formula	functional	nearest surface Al distance from adsorbate Sc [angstrom]	d_min(Sc_ads-Sc_surf) [angstrom]	nearest surface Sc distance from adsorbate C [angstrom]	nearest surface Sc distance from adsorbate H [angstrom]	nearest surface Sc distance from adsorbate I [angstrom]	d_max(Sc-C) within the adsorbate [angstrom]
Sc(CH3CH(CH2)CH3)I2 on Al/Sc-terminated Al3Sc(111)	rev-vdW-DF2	2.81	3.46	2.55	2.26	2.94	2.65